LiS2TlZn (I-4m2, No. 119) by DFT-HSE06 -> electron effective mass 0.29 m_e